Task: estimate the r²SCAN result for the monoclinic Y<sub>2</sub>Sc<sub>2</sub>AlN<sub>5</sub>(110) surface (space group C2/m) (12.1 Å slab).
Answer: electron affinity 2.01 eV

Q: What does HSE06 give for the (100) surface of Cd5STe4 (space group I-4m2) (6.8 Å film)?
A: The electron affinity is 3.75 eV.

Task: estimate the vdW-DF2 result for an isolated sheet of rhombohedral indium monotelluride (space group R-3m) (2-layer-thick film).
Answer: electron affinity 5.16 eV

Task: estimate the HSE06+D3 result for an isolated sheet of rhombohedral As<sub>2</sub>SSe<sub>2</sub> (space group R-3m) (number of layers: 1).
Answer: electron affinity 4.30 eV

Q: What does HLE16 give for the trigonal InAl<sub>3</sub>As<sub>4</sub>(11-20) surface (space group P3m1) (8.2 Å slab)?
A: The electron affinity is 4.41 eV.

Q: What does vdW-DF2 give for the trigonal Mg<sub>2</sub>Cd<sub>2</sub>S<sub>3</sub>Te(11-20) surface (space group P3m1) (8.4 Å slab)?
A: The electron affinity is 4.21 eV.

Task: estimate the r²SCAN result for the tetragonal barium thioaluminate(100) surface (space group P4/nbm) (15.3 Å slab).
Answer: electron affinity 2.49 eV

Q: What does LDA give for the tetragonal Hg<sub>2</sub>SeTe(110) surface (space group I-42d) (4.5 Å slab)?
A: The electron affinity is 4.30 eV.

Task: estimate the LDA result for the monoclinic TiGa<sub>2</sub>F<sub>8</sub>(010) surface (space group C2/m) (10.3 Å slab).
Answer: electron affinity 5.63 eV

Task: estimate the HISS result for the tetragonal Sc<sub>2</sub>MoO<sub>6</sub>(001) surface (space group P4<sub>2</sub>/mnm) (18.5 Å slab).
Answer: electron affinity 1.96 eV

Task: estimate the vdW-DF-cx result for an isolated sheet of monoclinic Nb<sub>2</sub>Sn<sub>3</sub>S<sub>10</sub> (space group C2/m) (number of layers: 1).
Answer: electron affinity 5.72 eV

Task: estimate the r²SCAN result for the monoclinic Sr<sub>2</sub>SnO<sub>2</sub>S<sub>2</sub>(010) surface (space group C2/m) (9.5 Å slab).
Answer: electron affinity 1.70 eV

Task: estimate the PBEsol result for the (001) surface of alpha-CsReO4 (space group I41/amd) (14.7 Å film).
Answer: electron affinity 3.16 eV

Q: What does PBEsol+D3 give for an isolated sheet of monoclinic InGaSe<sub>2</sub> (space group C2/m) (number of layers: 1)?
A: The electron affinity is 4.03 eV.

Task: estimate the r2SCAN+rVV10 result for the (11-20) surface of GaB3N3P (space group P3m1) (5.8 Å film).
Answer: electron affinity 3.80 eV

Q: What does PBEsol give for the orthorhombic Mg<sub>2</sub>ZnSSe<sub>2</sub>(100) surface (space group Cmc2<sub>1</sub>) (6.2 Å slab)?
A: The electron affinity is 3.25 eV.

Q: What does r²SCAN give for the trigonal BaTaRhO<sub>6</sub>(11-20) surface (space group P312) (10.5 Å slab)?
A: The electron affinity is 5.58 eV.

Q: What does r²SCAN give for the tetragonal Al<sub>2</sub>PAs(110) surface (space group I-42d) (5.9 Å slab)?
A: The electron affinity is 5.01 eV.

Task: estimate the HISS result for the (010) surface of In2Al3P4Sb (space group Cm) (8.2 Å film).
Answer: electron affinity 3.95 eV

Task: estimate the HISS result for the orthorhombic Ca<sub>2</sub>MgPAs(010) surface (space group Cmc2<sub>1</sub>) (7.9 Å slab).
Answer: electron affinity 1.94 eV

Task: estimate the r2SCAN+rVV10 result for a lead atom occupying a tin lattice site (Pb<sub>Sn</sub>) in a sheet of HfSnPtSe<sub>6</sub> (1 of 4 replaced).
Answer: electron affinity 5.42 eV

Task: estimate the HSE06 result for the trigonal AlSnO<sub>3</sub>(11-20) surface (space group P-31m) (5.0 Å slab).
Answer: electron affinity 3.71 eV

Q: What does HSE06 give for the LiScSi<sub>2</sub>O<sub>6</sub> pyroxene(001) surface (space group C2/c) (5.0 Å slab)?
A: The electron affinity is 2.49 eV.

Q: What does vdW-DF3-opt1 give for the (100) surface of CuBiS2 (space group Fdd2) (3.8 Å film)?
A: The electron affinity is 3.32 eV.